First-principles data

| Crystal | System | Theory | Remark | Result |
|---|---|---|---|---|
| low-density a-InGaZnO4 (ρ = 5.53 g/cm³) | O atom (bonded to 2 Ga and 2 Zn; to 2 Ga and 3 Zn without the defect; 3.51 Å from the defect) at interstitial H (charge -1; as a hydroxyl; nearest metals Zn at 2.4 Å, Zn at 2.4 Å, Ga at 2.5 Å, In at 2.9 Å and Ga at 2.9 Å) | LAK on r²SCAN geometries | such values missed their lab check; a learned potential made the glass; metals trap two of the electrons, and in HSE06 such forms are almost never as stable as charge +1; includes a lasting rearrangement of the glass | quadrupole coupling C_Q of ¹⁷O 0.90 MHz |
| amorphous In-Zn oxide (In:Zn = 1:5) | O atom (neighbours Zn at 1.99 Å (which has 4 O), Zn at 2.03 Å (4 O), Zn at 2.06 Å (3 O), Zn at 2.15 Å (4 O), Zn at 2.41 Å (4 O); 3.36 Å from the defect) at an O vacancy holding one H (charge +1; as H on metal; the missing O was bonded to 4 Zn; nearest metals Zn at 2.0 Å, Zn at 2.1 Å, Zn at 2.2 Å, Zn at 2.6 Å and Zn at 3.6 Å) | HSE06 on r²SCAN geometries | such values missed their lab check; a learned potential made the glass; includes a lasting rearrangement of the glass | quadrupole coupling C_Q of ¹⁷O 2.37 MHz; field-gradient asymmetry η 0.67 |
| amorphous In-Zn oxide (In:Zn = 1:2) | O atom (bonded to 1 In and 3 Zn at 1.96 to 2.18 Å), defect-free, quenched sample 1 | LAK on r²SCAN geometries | such values missed their lab check; a learned potential made the glass | quadrupole coupling C_Q of ¹⁷O 1.63 MHz |
| amorphous InGaZnO_x (In/Ga/Zn molar ratio 5/1/6) | O atom (bonded to 2 In and 1 Zn at 1.90 to 2.16 Å), defect-free quenched configuration #3 | r²SCAN with semicore states | such values missed their lab check; a learned potential made the glass | quadrupole coupling C_Q of ¹⁷O 4.48 MHz |